ZrTiN2Cl2 (#10)
functional: HSEsol
calculated minimum vertical band gap: 2.598 eV

rutile HfO2(110) surface, 10.4 Å film
functional: DFT (r2SCAN)
calculated minimum vertical band gap: 3.417 eV
lab value: bulk HfO2 (phase not stated): smallest direct gap 5.9 eV